| compound | symmetry | functional | result |
|---|---|---|---|
| tetragonal Sr2AlWO6 | I4/mmm | r²SCAN+U | rms displacement along one axis at 0 K (Sr) 0.040 Å; rms displacement along one axis at 0 K (Al) 0.042 Å; rms displacement along one axis at 0 K (W) 0.025 Å; rms displacement along one axis at 0 K (O) 0.058 Å |
| rhombohedral CaBi2PdO6 | R3 | DFT-r2SCAN | rms displacement along one axis at 0 K (Ca) 0.045 Å; rms displacement along one axis at 0 K (Bi) 0.033 Å; rms displacement along one axis at 0 K (Pd) 0.031 Å; rms displacement along one axis at 0 K (O) 0.060 Å |
| orthorhombic HgCd2SeS2 | Cmc21 | r²SCAN+rVV10 | rms displacement along one axis at 0 K (Hg) 0.048 Å; rms displacement along one axis at 0 K (Cd) 0.048 Å; rms displacement along one axis at 0 K (Se) 0.047 Å; rms displacement along one axis at 0 K (S) 0.054 Å |
| triclinic Mg2ScMoO6 | P1 | r²SCAN+U | rms displacement along one axis at 0 K (Mg) 0.050 Å; rms displacement along one axis at 0 K (Sc) 0.040 Å; rms displacement along one axis at 0 K (Mo) 0.031 Å; rms displacement along one axis at 0 K (O) 0.054 Å |
| CdZn2Te3 | Cc | r²SCAN+rVV10 | rms displacement along one axis at 0 K (Cd) 0.047 Å; rms displacement along one axis at 0 K (Zn) 0.051 Å; rms displacement along one axis at 0 K (Te) 0.040 Å |
| triclinic BaAg2SiSe3S | P1 | r²SCAN+rVV10 | rms displacement along one axis at 0 K (Ag) 0.055 Å; rms displacement along one axis at 0 K (Ba) 0.042 Å; rms displacement along one axis at 0 K (Si) 0.049 Å; rms displacement along one axis at 0 K (Se) 0.046 Å; rms displacement along one axis at 0 K (S) 0.056 Å |
| AgBi2RuO8 | Cmmm | DFT-r2SCAN | rms displacement along one axis at 0 K (Ag) 0.036 Å; rms displacement along one axis at 0 K (Bi) 0.029 Å; rms displacement along one axis at 0 K (Ru) 0.031 Å; rms displacement along one axis at 0 K (O) 0.061 Å |
| triclinic ZnMn2GaO6 | P1 | r²SCAN+U | rms displacement along one axis at 0 K (Zn) 0.042 Å; rms displacement along one axis at 0 K (Mn) 0.036 Å; rms displacement along one axis at 0 K (Ga) 0.036 Å; rms displacement along one axis at 0 K (O) 0.052 Å |
| orthorhombic GeF2 | P212121 | r²SCAN+rVV10 | rms displacement along one axis at 0 K (Ge) 0.050 Å; rms displacement along one axis at 0 K (F) 0.076 Å |
| hexagonal ZnTe | P63mc | r²SCAN+rVV10 | rms displacement along one axis at 0 K (Te) 0.040 Å |
| orthorhombic BaAg2GeSe4 | I222 | r²SCAN+rVV10 | rms displacement along one axis at 0 K (Ag) 0.055 Å; rms displacement along one axis at 0 K (Ba) 0.043 Å; rms displacement along one axis at 0 K (Ge) 0.042 Å; rms displacement along one axis at 0 K (Se) 0.046 Å |
| tetragonal AgCu2MnS4 | I-42m | DFT-r2SCAN | rms displacement along one axis at 0 K (Ag) 0.054 Å; rms displacement along one axis at 0 K (Cu) 0.054 Å; rms displacement along one axis at 0 K (Mn) 0.049 Å; rms displacement along one axis at 0 K (S) 0.056 Å |
| tetragonal CaTi4O9 | P4/n | DFT-r2SCAN | rms displacement along one axis at 0 K (Ca) 0.048 Å; rms displacement along one axis at 0 K (Ti) 0.040 Å; rms displacement along one axis at 0 K (O) 0.059 Å |
| rhombohedral Tl3AsS3 | R3m | r²SCAN+rVV10 | rms displacement along one axis at 0 K (Tl) 0.048 Å; rms displacement along one axis at 0 K (As) 0.047 Å; rms displacement along one axis at 0 K (S) 0.063 Å |
| hexagonal Tl3AsO4 | P63 | DFT-r2SCAN | rms displacement along one axis at 0 K (Tl) 0.044 Å; rms displacement along one axis at 0 K (As) 0.042 Å; rms displacement along one axis at 0 K (O) 0.070 Å |
| monoclinic Cu2Al2Te3Se | C2 | r²SCAN+rVV10 | rms displacement along one axis at 0 K (Cu) 0.052 Å; rms displacement along one axis at 0 K (Al) 0.053 Å; rms displacement along one axis at 0 K (Te) 0.039 Å; rms displacement along one axis at 0 K (Se) 0.043 Å |
| hexagonal Ba2IrO6 | P63mc | DFT-r2SCAN | rms displacement along one axis at 0 K (Ba) 0.040 Å; rms displacement along one axis at 0 K (Ir) 0.030 Å; rms displacement along one axis at 0 K (O) 0.064 Å |
| triclinic LaCuFeO4(O2) | P1 | r²SCAN+U | rms displacement along one axis at 0 K (La) 0.036 Å; rms displacement along one axis at 0 K (Cu) 0.042 Å; rms displacement along one axis at 0 K (Fe) 0.041 Å; rms displacement along one axis at 0 K (O) 0.066 Å |
| MnSO4·H2O | C2/c | r²SCAN+U | rms displacement along one axis at 0 K (Mn) 0.048 Å; rms displacement along one axis at 0 K (H) 0.138 Å; rms displacement along one axis at 0 K (S) 0.044 Å; rms displacement along one axis at 0 K (O) 0.067 Å |
| tetragonal Cu8O7 | I-4m2 | DFT-r2SCAN | rms displacement along one axis at 0 K (Cu) 0.044 Å; rms displacement along one axis at 0 K (O) 0.056 Å |
| monoclinic MgSO4·H2O | C2/c | DFT-r2SCAN | rms displacement along one axis at 0 K (Mg) 0.052 Å; rms displacement along one axis at 0 K (H) 0.133 Å; rms displacement along one axis at 0 K (S) 0.042 Å; rms displacement along one axis at 0 K (O) 0.062 Å |
| beta-Cu2V2O7 | C2/c | DFT-r2SCAN | rms displacement along one axis at 0 K (Cu) 0.044 Å; rms displacement along one axis at 0 K (V) 0.040 Å; rms displacement along one axis at 0 K (O) 0.065 Å |
| orthorhombic NdP3O9 | C2221 | DFT-r2SCAN | rms displacement along one axis at 0 K (Nd) 0.032 Å; rms displacement along one axis at 0 K (P) 0.042 Å; rms displacement along one axis at 0 K (O) 0.064 Å |
| tetragonal Cd4BeS5 | I-4 | DFT-r2SCAN | rms displacement along one axis at 0 K (Cd) 0.045 Å; rms displacement along one axis at 0 K (Be) 0.070 Å; rms displacement along one axis at 0 K (S) 0.052 Å |
| orthorhombic Nb2Co7 | Fmmm | DFT-r2SCAN | rms displacement along one axis at 0 K (Nb) 0.037 Å; rms displacement along one axis at 0 K (Co) 0.041 Å |
| orthorhombic Zn4MnSe4S | Imm2 | DFT-r2SCAN | rms displacement along one axis at 0 K (Zn) 0.049 Å; rms displacement along one axis at 0 K (Mn) 0.050 Å; rms displacement along one axis at 0 K (Se) 0.042 Å; rms displacement along one axis at 0 K (S) 0.052 Å |
| orthorhombic K2ZnGe2O6 | C2221 | DFT-r2SCAN | rms displacement along one axis at 0 K (K) 0.067 Å; rms displacement along one axis at 0 K (Zn) 0.044 Å; rms displacement along one axis at 0 K (Ge) 0.039 Å; rms displacement along one axis at 0 K (O) 0.065 Å |
| monoclinic Cu2CdSnSe3S | Cm | DFT-r2SCAN | rms displacement along one axis at 0 K (Cu) 0.056 Å; rms displacement along one axis at 0 K (Cd) 0.046 Å; rms displacement along one axis at 0 K (Sn) 0.039 Å; rms displacement along one axis at 0 K (Se) 0.044 Å; rms displacement along one axis at 0 K (S) 0.052 Å |
| monoclinic YScSi2O7 | C2 | DFT-r2SCAN | rms displacement along one axis at 0 K (Y) 0.036 Å; rms displacement along one axis at 0 K (Sc) 0.040 Å; rms displacement along one axis at 0 K (Si) 0.040 Å; rms displacement along one axis at 0 K (O) 0.056 Å |
| CoPO4 | C2221 | r²SCAN+U | rms displacement along one axis at 0 K (Co) 0.049 Å; rms displacement along one axis at 0 K (P) 0.048 Å; rms displacement along one axis at 0 K (O) 0.069 Å |
| orthorhombic LiVO2(TeO3) | P212121 | DFT-r2SCAN | rms displacement along one axis at 0 K (Li) 0.091 Å; rms displacement along one axis at 0 K (V) 0.040 Å; rms displacement along one axis at 0 K (Te) 0.034 Å; rms displacement along one axis at 0 K (O) 0.063 Å |
| orthorhombic MgZnTe2 | Pmn21 | r²SCAN+rVV10 | rms displacement along one axis at 0 K (Zn) 0.051 Å; rms displacement along one axis at 0 K (Te) 0.042 Å |